DFT results

Formula; Symmetry; Functional; Remark; Result; measured
rhombohedral CdZn3Se2Te2; No. 160; DFT-LDA; doubtful: it includes the strain energy of another functional's geometry; formation energy -0.44 eV/atom; -
rock-salt HgS; Fm-3m; HISS; -; computed band gap 0.00 eV; HgS (P3121): band gap = 2.1 eV (red form)
tetragonal Cu5SnSb; No. 123; DFT (PBEsol); without LO-TO splitting; highest zone-center phonon 204 cm-1; -
monoclinic Ge2N2O; No. 9; r2SCAN meta-GGA; -; mean distance from Ge to its 4 nearest neighbours 1.818 Å; -